{"compound": "monoclinic CdCuF5", "space_group": "#12", "method": "SevenNet-0 (machine-learned potential)", "remark": "without LO-TO splitting", "highest optical phonon frequency at Γ [cm-1]": 485}
{"compound": "rhombohedral GaZnPd2Y4", "space_group": "#166", "method": "PET-OMat-S (machine-learned potential)", "remark": "without LO-TO splitting", "highest optical phonon frequency at Γ [cm-1]": 160}
{"compound": "rhombohedral Y2TeS", "space_group": "#160", "method": "HSE06 hybrid DFT", "remark": "without LO-TO splitting", "highest optical phonon frequency at Γ [cm-1]": 306}
{"compound": "Nb6CoRh", "space_group": "P-4m2", "method": "MACE-MPA-0 (machine-learned potential)", "remark": "without LO-TO splitting", "highest optical phonon frequency at Γ [cm-1]": 268}